Calculated properties

Crystal	Symmetry	Case	Functional	Remark	ΔE relative to the I4mm configuration [meV per atom]
RuWO5	P4/mmm	-	r2SCAN meta-GGA	doubtful: it includes the strain energy of another functional's geometry	3.406
SrPbTi2O6	P4mm	P4mm ordering, 33% unlike pairs	DFT (PBEsol)	-	2.671
YScInN3	Cmmm	-	DFT (PBE)	doubtful: it includes the strain energy of another functional's geometry	7.842
Sr4BiSb	Cmmm	-	revTPSS	doubtful: it includes the strain energy of another functional's geometry	0.239
YSc2In2N5	Cmcm	-	DFT-LDA	doubtful: it includes the strain energy of another functional's geometry	-1.597
SrYCoO4	Cmcm	Amm2 ordering, 78% unlike pairs	AM05	doubtful: it includes the strain energy of another functional's geometry	42.19
MoWO5	Cmmm	-	vdW-DF-cx+U	doubtful: it includes the strain energy of another functional's geometry	-3.141
KLi2AuO2	Ama2	-	r2SCAN meta-GGA	doubtful: it includes the strain energy of another functional's geometry	182.2